* Al2O3(0001) (α phase, clean surface), surface Al atom (bonded to 5 O; 1.5 Å below the adsorbate-free surface's top heavy atom) beside reacted SiMe3(OMe) (split into C3H9OSi (on Al and O) and CH3 (on Al)), coverage = 0.73/nm2: r2SCAN ΔSCF on r2SCAN+rVV10 geometries (remark: its lab check passed, but had no case like this; its calibration, in a metal, may not carry over; other products may be lower) Al 2p3/2 binding energy (referenced to the vacuum level of the adsorbate-free surface, calibrated to one measured line) 78.91 eV
* bare RuAl(110) surface, surface Al atom (bonded to 6 Ru and Al, and to N of the adsorbate; level with the adsorbate-free surface's top heavy atom) beside reacted NF3 (split into N (on Al and Ru) and 3 × F (on Al and Ru)), coverage = 1.00/nm2: PBEsol ΔSCF on r2SCAN+rVV10 geometries (remark: its lab check passed, but had no case like this; its calibration, in a metal, may not carry over; other products may be lower) Al 2p3/2 binding energy (referenced to the Fermi level, calibrated to one measured line) 72.28 eV
* AlN(10-10) surface with every topmost Al capped by one NH2 and every topmost N by one H, Al atom (in CH3AlCl; bonded to C and Cl, and to 2 N of the surface) of the adsorbed product of the step N-H* + AlMe2Cl → N-AlMeCl* + CH4, coverage = 1.08/nm2: PBEsol ΔSCF on r2SCAN+rVV10 geometries (remark: its lab check passed, but had no case like this; its calibration, in a metal, may not carry over; the product may have lower forms) Al 2p3/2 binding energy (referenced to the vacuum level of the adsorbate-free surface, calibrated to one measured line) 77.81 eV
* (0001)-oriented β-Si3N4 with surface concentrations of 6.0 × 10¹⁴ NH2/cm² and 6.0 × 10¹⁴ NH/cm², Al atom (in AlCl2; bonded to 2 Cl, and to 3 N of the surface) of the adsorbed product of the step N-H* + AlCl3 → N-AlCl2* + HCl, coverage = 0.67/nm2: PBEsol ΔSCF on r2SCAN+rVV10 geometries (remark: its lab check passed, but had no case like this; its calibration, in a metal, may not carry over; the product may have lower forms) Al 2p3/2 binding energy (referenced to the vacuum level of the adsorbate-free surface, calibrated to one measured line) 78.15 eV
* bare NiAl(110) surface, surface Al atom (bonded to 6 Ni and 4 Al, and to O of the adsorbate; 0.1 Å above the adsorbate-free surface's top heavy atom) beside intact adsorbed NO, coverage = 1.08/nm2: r2SCAN ΔSCF on r2SCAN+rVV10 geometries (remark: its lab check passed, but had no case like this; its calibration, in a metal, may not carry over) Al 2p3/2 binding energy (referenced to the Fermi level, calibrated to one measured line) 73.06 eV
* bare Al(111), surface Al atom (bonded to 6 Al, and to N of the adsorbate; 0.3 Å above the adsorbate-free surface's top heavy atom) beside intact adsorbed NH3, coverage 0.91 per nm²: RPBE ΔSCF on r2SCAN+rVV10 geometries (remark: its lab check passed, but had no case like this) Al 2p3/2 binding energy (referenced to the Fermi level, calibrated to one measured line) 73.11 eV, Al 2p3/2 CLS relative to the substrate component 0.47 eV
* (101) face of alpha-cristobalite SiO2 carrying 4.9 hydroxyls per square nanometre as single silanols, Al atom (in AlCl3HHfO2; bonded to 2 O, and to 2 O of the surface) of the adsorbed product of the step Al-O-H* + HfCl4 → Al-O-HfCl3* + HCl (earlier: AlMe3 monomer binds at O-H and loses Me as CH4, then H2O replaces the grafted group's Me with OH, releasing CH4 (twice)), coverage = 0.61/nm2: PBEsol ΔSCF on r2SCAN+rVV10 geometries (remark: its lab check passed, but had no case like this; its calibration, in a metal, may not carry over; the product may have lower forms) Al 2p3/2 binding energy (referenced to the vacuum level of the adsorbate-free surface, calibrated to one measured line) 80.06 eV